First-principles data

RuMnLaSi2 [#119] by PBEsol => magnetization M 0.50 Bohr magnetons per atom
Al2RhCo [#123], (110) facet, 6.2 Å film by PBE => magnetization M 0.11 Bohr magnetons per atom
L12 Fe3Al, (111) facet, 8.3 Å film by r2SCAN+rVV10 => magnetization M 1.86 Bohr magnetons per atom
MnVP [#129] by PBE => magnetization M 0.36 Bohr magnetons per atom
IrNi3 [R-3m], (11-20) surface, 7.8 Å film by PBE => magnetization M 0.60 Bohr magnetons per atom
Ni2Co2Fe [#12], (100) facet, 14.2 Å film by PBE => magnetization M 1.47 Bohr magnetons per atom
NiK2O2 [#139] by PBE+U => magnetization M 0.40 Bohr magnetons per atom
CoMg3Si2O8 [#26] by PBEsol => magnetization M 0.21 Bohr magnetons per atom